1. ordered Pd3Cd0.5Zn1.5 (space group P2_1/m), face: (3 1 -1): r2SCAN (31−1) surface energy (lowest-energy termination) 1.28 J/m^2, work function Φ of the (31−1) surface (lowest-energy termination) 4.53 eV